When BaSr3CaZn [#139] is calculated with r2SCAN, the density of states within about 0.4 eV of the Fermi level is 1.062 states/eV per atom, the shear modulus (Hill average) is 8.57 GPa, the Young's modulus (Hill average) is 21.54 GPa, the energy of mixing from Ba4CaZn and Sr4CaZn in the P4/mmm structure is -8.313 meV/atom, the Poisson's ratio (Hill average) is 0.256 and the longitudinal speed of sound in a polycrystal is 2.935 km/s.
When a neutral Hf vacancy (site 1 of 2) in HfAs [R3m] (28-atom cell) is calculated with WC, the density of states within about 0.4 eV of the Fermi level is 0.397 states/eV per atom.
When Mn2AlCoC4 [C2] is calculated with PBEsol, the density of states within about 0.4 eV of the Fermi level is 0.637 states/eV per atom, the spin polarisation near the Fermi level is -6.57 % and the largest spin moment on one atom is 0.613 μB.
When Hf_V (next to 8 V) in V8Rh [#139] (substitution level 1/24) is calculated with PBEsol, the density of states within about 0.4 eV of the Fermi level is 1.108 states/eV per atom.
When Fe_Ni in LaNi2Ga [#166] (substitution level 1/16) is calculated with r2SCAN, the density of states within about 0.4 eV of the Fermi level is 0.710 states/eV per atom.
We ran LDA on Zr3IrCoNiAl3 [#143] and found that its density of states within about 0.4 eV of the Fermi level is 0.562 states/eV per atom.
When Ge_Ga (next to 2 Ga, 6 Zn and 4 Zr) in Zr2Zn3Ga3 [#47] (substitution level 1/12) is calculated with r2SCAN, the density of states within about 0.4 eV of the Fermi level is 0.248 states/eV per atom.
We ran mBEEF on Nb4InC2Se [P-6m2] and found that its density of states within about 0.4 eV of the Fermi level is 0.422 states/eV per atom.
When Mg substituting for Co in Heusler NbCo2Al [Fm-3m] (1 in 16) is calculated with PBEsol, the density of states within about 0.4 eV of the Fermi level is 0.550 states/eV per atom, the spin polarisation near the Fermi level is -1.73 %, the net spin moment of the cell is 14.73 μB and the largest spin moment on one atom is 1.081 μB.
We ran WC on Ru2ZnAl3 [#123] and found that its density of states within about 0.4 eV of the Fermi level is 0.299 states/eV per atom.
When H_i⁰ in Ti5In2 [#12] (calculated in a cell of 28 atoms) is calculated with PBEsol, the density of states within about 0.4 eV of the Fermi level is 1.086 states/eV per atom.
When Cd_Sb in famatinite Cu3SbS4 (substitution level 1/4) is calculated with PBEsol, the density of states within about 0.4 eV of the Fermi level is 0.454 states/eV per atom.